Computed values

Calculations on hexagonal HIOSr (space group P63mc) with DD-r2SCANH yield a calculated Eg (direct) of 5.945 eV.
With r²SCAN, we obtain for tetragonal Ga2S8Zn5 (space group I-4m2) a calculated Eg (direct) of 2.383 eV.
Calculations on PtS2Cl6 (space group P-1) with r2SCAN+D3(BJ) yield a calculated Eg (direct) of 2.047 eV.
With TM, we obtain for rhombohedral Cs3PS3 (space group R3m) a calculated Eg (direct) of 2.501 eV.